formula	case	method	remark	result
Si(100)-(2×1):H,OH with one of each on every dimer and all OH along the same edge of the row	C atom (in C4H12O4Ti; bonded to 3 H and O; C-O 1.40 Å; one of 3 alike) of reacted Ti(OMe)4 (turned into C4H13O5Ti (with OH from the slab, on Si)), coverage 0.85 × 10¹⁴ cm⁻²	r2SCAN+rVV10	the surface is metastable, as it has a lower form; other products may be lower	shortest bond length C-H 1.09 Å; longest bond length C-H 1.10 Å; height above the adsorbate-free surface's top heavy atom 2.7 Å
OH-terminated amorphous Ta2O5 (4.7 OH nm⁻²)	C atom (in C8H26HfN4; bonded to 3 H and N; C-N 1.45 Å; one of 7 alike) of reacted Hf(NMe2)4 (turned into C8H26HfN4 (with H2 from the slab, on O)), coverage 0.79 × 10¹⁴ cm⁻²	r2SCAN+rVV10	one small patch, and a learned potential made the glass; the surface is metastable, as it has a lower form; other products may be lower	shortest bond length C-H 1.09 Å; longest bond length C-H 1.10 Å; height above the adsorbate-free surface's top heavy atom 3.1 Å
hydroxylated monoclinic HfO2(-111), with 2.3 terminal OH, 2.3 bridging OH and 2.3 H2O per nm²	C atom (bonded to 3 H and N; one of 4 alike) of intact adsorbed Hf(NEtMe)4, coverage 0.76 per nm²	r2SCAN+rVV10	at best metastable, as a reacted form is lower; a bond of the surface opens	shortest bond length C-H 1.09 Å; longest bond length C-H 1.10 Å; bond length C-N 1.45 Å; height above the adsorbate-free surface's top heavy atom 1.3 Å
Ru(0001) with one hcp-bound O atom per four top-layer Ru atoms (2×2 periodicity)	C atom (in C6H8Ru; bonded to 2 H and 2 C; one of 2 alike) of reacted (benzene)(1,3-cyclohexadiene)ruthenium (split into C6H8Ru (on O and Ru) and C6H6 (with no bond to the surface)), coverage 0.99 × 10¹⁴ cm⁻²	r2SCAN+rVV10	other products may be lower	shortest bond length C-H 1.09 Å; longest bond length C-H 1.10 Å; shortest bond length C-C 1.51 Å; longest bond length C-C 1.54 Å; height above the adsorbate-free surface's top heavy atom 3.5 Å